First-principles data

amorphous SiO2 with 4.1 OH per nm², reaction O-H* + O-Nb(OEt)4* → (O)2Nb(OEt)3* + EtOH (later ligand exchange; following O-H* + Nb(OEt)5 → O-Nb(OEt)4* + EtOH; the grafted Nb is bonded to one O and one OH of the surface), 1.45 nm² cell / HSE06-D3(BJ)//r2SCAN+rVV10 (remark: one patch of a glass that a learned potential made) / calculated gap of the thin slab with its surface states (before the step): 5.45 eV / highest occupied level of the slab (before the step, relative to vacuum): -7.41 eV / lowest unoccupied level of the slab (before the step, relative to vacuum): -1.96 eV / calculated gap of the thin slab with its surface states (at the transition state): 5.34 eV / calculated gap of the thin slab with its surface states (after the step, with any gaseous product gone): 5.63 eV / highest occupied level of the slab (after the step, with any gaseous product gone, relative to vacuum): -7.64 eV
Si(110), with one H on each top Si atom, etch step (*Si)(*SiH)2SiH → the surface without it + SiH2(g) (SiH2 leaving, with its neighbour's H), 1.25 nm² cell / HSE06-D3(BJ)//r2SCAN+rVV10 (remark: for the first to leave a perfect terrace; its k-points omit Γ, so the gap may be too wide) / calculated gap of the thin slab with its surface states (after the step, with any gaseous product gone): 1.63 eV / highest occupied level of the slab (after the step, with any gaseous product gone, relative to vacuum): -5.54 eV / lowest unoccupied level of the slab (after the step, with any gaseous product gone, relative to vacuum): -3.90 eV